C₁₄H₉Cl₃N₂ in P-1 by r2SCAN+rVV10 => carbon 2p occupation number per atom 2.7, C 2p-band center vs. VBM (occupied states) -5.00 eV, hydrogen 1s occupation number per atom 0.7, H 1s-band center vs. VBM (occupied states) -5.87 eV, nitrogen 2p occupation number per atom 3.4, N 2p-band center vs. VBM (occupied states) -4.64 eV
Sc2Co2Si2C in C2/m by r²SCAN => carbon 2p occupation number per atom 3.3, carbon 2p band centre (filled states only, Fermi level at zero) -4.59 eV
Ba₆MgAu₂ in Immm by r²SCAN => barium 5p occupation number per atom 6.0, barium 5p band centre (filled states only, Fermi level at zero) -14.51 eV, gold 5d occupation number per atom 9.8, gold 5d band centre (filled states only, Fermi level at zero) -4.59 eV
Sc₂HfCuAu₂Zn₃ in Amm2 by r²SCAN => scandium 3d occupation number per atom 2.0, scandium 3d band centre (filled states only, Fermi level at zero) -2.10 eV, hafnium 5d occupation number per atom 3.4, hafnium 5d band centre (filled states only, Fermi level at zero) -2.47 eV, copper 3d occupation number per atom 9.8, copper 3d band centre (filled states only, Fermi level at zero) -3.33 eV